Computed values

## tetragonal NbPdZn$_2$ (110) in P4/mmm, film thickness 6.1 Å
PBEsol+DMFT results
max. long-lived d moment (PM state): 0.387 μB
maximum equal-time d-shell moment: 1.880 μB
mass enhancement m*/m: 1.175

## tetragonal Fe$_2$RhAu in P4/mmm
PBEsol+DMFT results
max. long-lived d moment (PM state): 2.565 μB
maximum equal-time d-shell moment: 2.791 μB

## orthorhombic PdNiIn$_4$ in Fmmm
PBEsol+DMFT results
max. long-lived d moment (PM state): 0.042 μB
maximum equal-time d-shell moment: 0.957 μB

## tetragonal CoNiCu in P4/nmm
PBEsol+DMFT results
max. long-lived d moment (PM state): 0.866 μB
maximum equal-time d-shell moment: 1.631 μB
mass enhancement m*/m: 2.227

## TaMn2S6 in C2/m
PBEsol+DMFT results
max. long-lived d moment (PM state): 2.753 μB
maximum equal-time d-shell moment: 3.066 μB

## La2Ni2Sn in P4/mbm, neutral La vacancy, 30-atom cell
PBEsol+DMFT results
max. long-lived d moment (PM state): 0.110 μB
maximum equal-time d-shell moment: 1.004 μB

## monoclinic Sc$_2$V$_3$O$_8$ in C2/m, chlorine replacing oxygen (next to 1 Sc and 2 V), 1 in every 16 substituted
PBEsol+DMFT results
max. long-lived d moment (PM state): 1.920 μB
maximum equal-time d-shell moment: 2.157 μB

## orthorhombic FePtCu (110) in Imm2, film thickness 8.6 Å
PBEsol+DMFT results
max. long-lived d moment (PM state): 2.820 μB
maximum equal-time d-shell moment: 2.952 μB

## rhombohedral V$_6$WO$_{12}$ in R-3
PBEsol+DMFT results
max. long-lived d moment (PM state): 1.941 μB
maximum equal-time d-shell moment: 2.151 μB

## triclinic Sc$_5$Cu$_5$O$_{13}$ in P1, silver replacing copper (site 5 of 5), 1 in every 10 substituted
PBEsol+DMFT results
max. long-lived d moment (PM state): 0.791 μB
maximum equal-time d-shell moment: 0.954 μB

## cubic Cu$_3$NiSe$_4$ in P-43m
PBEsol+DMFT results
max. long-lived d moment (PM state): 0.187 μB
maximum equal-time d-shell moment: 1.118 μB
mass enhancement m*/m: 1.177

## Mg3BN3 in P63/mmc, Cu substituting for B, 1 in 6
PBEsol+DMFT results
max. long-lived d moment (PM state): 0.014 μB
maximum equal-time d-shell moment: 0.342 μB

## TaCrGaC in P-3m1, Ge substituting for C (next to 6 Cr), 1 in 8
PBEsol+DMFT results
remark: doubtful: the result may owe much to the strain of another method's geometry
max. long-lived d moment (PM state): 0.939 μB
maximum equal-time d-shell moment: 2.226 μB

## HfFePtAl in F-43m, neutral Hf-on-Al antisite, 32-atom cell
PBEsol+DMFT results
max. long-lived d moment (PM state): 1.242 μB
maximum equal-time d-shell moment: 1.942 μB

## orthorhombic Ti$_4$NiAl$_7$ (001) in Immm, film thickness 12.0 Å
PBEsol+DMFT results
max. long-lived d moment (PM state): 0.457 μB
maximum equal-time d-shell moment: 1.723 μB
mass enhancement m*/m: 1.302

## trigonal Fe$_2$Si in P-3m1, ruthenium replacing iron (next to 8 Fe), 1 in every 24 substituted
PBEsol+DMFT results
max. long-lived d moment (PM state): 2.340 μB
maximum equal-time d-shell moment: 2.603 μB

## tetragonal Ba$_2$PbRuO$_6$ in I4/m, neutral oxygen vacancy defect (6-fold site), 30 atoms per supercell
PBEsol+DMFT results
max. long-lived d moment (PM state): 2.481 μB
maximum equal-time d-shell moment: 2.784 μB

## double perovskite La$_2$ZnRhO$_6$ (010), film thickness 8.5 Å
PBEsol+DMFT results
max. long-lived d moment (PM state): 0.769 μB
maximum equal-time d-shell moment: 1.399 μB

## tetragonal Mn$_3$IrPt$_{11}$Ga in P4mm
PBEsol+DMFT results
max. long-lived d moment (PM state): 3.942 μB
maximum equal-time d-shell moment: 4.050 μB

## tetragonal MnPdNiGa (100) in I-4m2, film thickness 7.6 Å
PBEsol+DMFT results
max. long-lived d moment (PM state): 4.026 μB
maximum equal-time d-shell moment: 4.093 μB

## RuIrCo3 in Imm2, (010) surface, 3.5 Å film
PBEsol+DMFT results
max. long-lived d moment (PM state): 1.161 μB
maximum equal-time d-shell moment: 1.737 μB
mass enhancement m*/m: 2.807

## CrAl$_{12}$, (001) slab, ≈8 Å thick, Al → Si substitution at the outermost Al sites
PBEsol+DMFT results
max. long-lived d moment (PM state): 0.393 μB
maximum equal-time d-shell moment: 1.968 μB
mass enhancement m*/m: 1.098

## MnFe2Ni in R-3m, (11-20) surface, 3.6 Å film
PBEsol+DMFT results
max. long-lived d moment (PM state): 3.734 μB
maximum equal-time d-shell moment: 3.855 μB

## tetragonal Ca$_2$Rh$_3$AlSi$_4$ in P-4m2, neutral silicon vacancy defect (site 1 of 3), 30 atoms per supercell
PBEsol+DMFT results
max. long-lived d moment (PM state): 0.065 μB
maximum equal-time d-shell moment: 1.163 μB

## WMn2Pt9 in P4/mmm
PBEsol+DMFT results
max. long-lived d moment (PM state): 4.070 μB
maximum equal-time d-shell moment: 4.156 μB

## ZnCrPO5 in P-1
PBEsol+DMFT results
max. long-lived d moment (PM state): 2.917 μB
maximum equal-time d-shell moment: 3.048 μB

## monoclinic LiSc$_2$RuO$_6$ in P2$_1$/c
PBEsol+DMFT results
remark: not the ground state
max. long-lived d moment (PM state): 2.342 μB
maximum equal-time d-shell moment: 2.659 μB

## Y$_2$FeGa$_6$, (111) slab, ~15 Å thick, indexed on the ordered crystal's axes, outermost Ga replaced by In
PBEsol+DMFT results
max. long-lived d moment (PM state): 1.777 μB
maximum equal-time d-shell moment: 2.271 μB

## cubic Ta$_4$Co$_7$IrAl$_4$ in Fd-3m, large pair separation
PBEsol+DMFT results
max. long-lived d moment (PM state): 0.582 μB
maximum equal-time d-shell moment: 1.472 μB

## tetragonal PbSe$_2$ in I4/mcm, vanadium replacing lead, x_V = 6.25%
PBEsol+DMFT results
max. long-lived d moment (PM state): 2.953 μB
maximum equal-time d-shell moment: 3.171 μB

## rhombohedral RuCo$_3$Cu in R3m
PBEsol+DMFT results
max. long-lived d moment (PM state): 0.884 μB
maximum equal-time d-shell moment: 1.650 μB
mass enhancement m*/m: 2.107

## LaCo in P63/mmc
PBEsol+DMFT results
max. long-lived d moment (PM state): 0.439 μB
maximum equal-time d-shell moment: 1.472 μB